According to r2SCAN, hexagonal ScZrCu<sub>4</sub>Ga<sub>2</sub> (No. 187) has a dip position in the reflection spectrum of 720 nm and a reflectivity at the dip wavelength of 40 %. According to r2SCAN, hexagonal La<sub>2</sub>Mg<sub>6</sub>Ge<sub>3</sub> (No. 189) has a dip position in the reflection spectrum of 480 nm and a reflectivity at the dip wavelength of 51 %.